formula, space group, system, method, remark, result
C₁₆H₂₂O₈, P1̄, at 3 GPa, r2SCAN+D3(BJ), doubtful: two programs disagree under rVV10, hole effective mass (harmonic mean over directions) 2.054 m_0
In₅BSb₆, C222, -, PET-MAD-S 1.6 (machine-learned potential), -, K0 48 GPa
Ba2OsBiO6, R-3, -, r2SCAN meta-GGA, -, CBM effective mass 0.57 m_0
CSi₃, P3m1, -, r2SCAN meta-GGA, -, N(E) within ~0.4 eV of EF 0.145 states/eV per atom
Ni₅CuAl₄, P4/mmm, -, LAK, doubtful: it includes the strain energy of another functional's geometry, ΔEf -0.48 eV atom⁻¹
TiNi₂Zn₃, P4/mmm, -, r2SCAN meta-GGA, -, atomic volume 12.8 Å3/atom
LuNbCo₄, F4̄3m, -, MACE-MPA-0 (machine-learned potential), -, ΔEf -0.17 eV atom⁻¹
C4H3OsO4P, Cc, -, GGA-PBEsol, doubtful, CBM effective mass 3.93 m_0
A15 V₃Sn, -, -1.5% biaxial strain in the (111) plane, rev-vdW-DF2, "doubtful: the average over energy may be far from the value at the Fermi level itself, and can even change the other way", N(E) within ~0.2 eV of EF 1.514 states/eV per atom
Al₂SeSCl₂, Pm, -2.4% uniaxial strain along [010], HSE06+D3, -, calculated Eg (direct) 4.759 eV; median optical transition energy 8.906 eV; strain energy per atom 3.579 meV atom⁻¹; σ_uniaxial (tensile > 0) -1.917 GPa
RbIrSbO₆, P312, -, MACE-MPA-0 (machine-learned potential), -, K0 37 GPa
NbTi₂SnS₈, P3m1, -, rVV10, -, elastic modulus C33 43.62 GPa; elastic modulus C44 6.37 GPa; Poisson's ratio (Voigt–Reuss–Hill average) 0.281